First-principles data

formula & system & method & remark & result \\
\hline
Ru(0001), with a quarter layer of O in hcp hollows (2×2) & Si atom (bonded to H and 2 N, and to O and Ru of the surface) of intact adsorbed SiH2(NMe2)2, coverage 0.99 per nm² & PBEsol ΔSCF on r2SCAN+rVV10 geometries & its lab check passed, but had no case like this; at best metastable, as a reacted form is lower; a bond of the surface opens & core-level Si 2p3/2 binding energy (from the Fermi level, calibrated to one measured line) 100.41 eV \\
bare InP(110) & Si atom (in Cl3Si; bonded to 3 Cl, and to P of the surface) of the adsorbed product of the step Si2Cl6 → SiCl3* + SiCl3* (SiCl3 = trichlorosilyl), coverage 0.68 per nm² & PBEsol ΔSCF on r2SCAN+rVV10 geometries & its lab check passed, but had no case like this; the product may have lower forms & core-level Si 2p3/2 binding energy (from the vacuum level of the adsorbate-free surface, calibrated to one measured line) 107.68 eV \\
bare Si(100) in the p(2×2) buckled-dimer reconstruction & Si atom (in C4H12NSi; bonded to 2 H and N, and to Si of the surface) of reacted SiH2(NEt2)2 (split into C4H12NSi (on Si) and C4H10N (on Si)), adsorbed at an areal density of 0.42/nm² & r2SCAN ΔSCF on r2SCAN+rVV10 geometries & its lab check passed, but had no case like this; other products may be lower & core-level Si 2p3/2 binding energy (from the vacuum level of the adsorbate-free surface, calibrated to one measured line) 106.16 eV; core-level Si 2p3/2 binding-energy shift (relative to the substrate's own line) 1.91 eV; initial-state part of the Si 2p3/2 shift (relative to the substrate's own line) 1.02 eV; final-state (screening) part of the Si 2p3/2 shift (relative to the substrate's own line) 0.89 eV \\
bare 4H-SiC(11-20) & Si atom (in Cl3Si; bonded to 3 Cl, and to C of the surface) of reacted SiCl4 (split into Cl3Si (on C and Si) and Cl (on Si)), coverage 0.93 per nm² & HSE06 ΔSCF on r2SCAN+rVV10 geometries & its lab check passed, but had no case like this; other products may be lower; less sure, as electrons probably drifted into a level that the hole pulls down & core-level Si 2p3/2 binding energy (from the vacuum level of the adsorbate-free surface, calibrated to one measured line) 108.76 eV; core-level Si 2p3/2 binding-energy shift (relative to the substrate's own line) 3.19 eV \\
bare monoclinic ZrO2(-111) & Si atom (bonded to 3 H and N, and to O of the surface) of intact adsorbed trisilylamine, coverage 0.75 per nm² & r2SCAN ΔSCF on r2SCAN+rVV10 geometries & its lab check passed, but had no case like this; at best metastable, as a reacted form is lower & core-level Si 2p3/2 binding energy (from the vacuum level of the adsorbate-free surface, calibrated to one measured line) 105.70 eV \\
HfO$_{2}$($\bar{1}$11) (monoclinic, clean surface) & Si atom (bonded to 3 Cl and Si) of intact adsorbed Si2Cl6, adsorbed at an areal density of 0.76/nm² & r2SCAN ΔSCF on r2SCAN+rVV10 geometries & its lab check passed, but had no case like this; at best metastable, as a reacted form is lower & core-level Si 2p3/2 binding energy (from the vacuum level of the adsorbate-free surface, calibrated to one measured line) 107.61 eV \\
amorphous Si$_{2}$N$_{2}$O surface bearing 1.7 NH$_{2}$, 3.4 OH and 3.4 NH nm⁻² & surface Si atom (bonded to 3 O, and to O of the adsorbate; 1.9 Å below the adsorbate-free surface's top heavy atom) beside reacted CF3COOH (inserted into a surface Si-N bond), adsorbed at an areal density of 0.85/nm² & PBEsol ΔSCF on r2SCAN+rVV10 geometries & its lab check passed, but had no case like this; one small patch, and a learned potential made the glass; the surface is metastable, as it has a lower form; other products may be lower & core-level Si 2p3/2 binding energy (from the vacuum level of the adsorbate-free surface, calibrated to one measured line) 107.27 eV; core-level Si 2p3/2 binding-energy shift (relative to the substrate's own line) 0.81 eV \\
clean C54-TiSi$_{2}$(001) & surface Si atom (bonded to Si and 3 Ti, and to N of the adsorbate; 0.1 Å above the adsorbate-free surface's top heavy atom) beside intact adsorbed SiH2(NHtBu)2, adsorbed at an areal density of 0.64/nm² & PBEsol ΔSCF on r2SCAN+rVV10 geometries & its lab check passed, but had no case like this; the thin slab distorts; the surface is metastable, as it has a lower form; at best metastable, as a reacted form is lower & core-level Si 2p3/2 binding energy (from the Fermi level, calibrated to one measured line) 99.74 eV; core-level Si 2p3/2 binding-energy shift (relative to the substrate's own line) 0.58 eV \\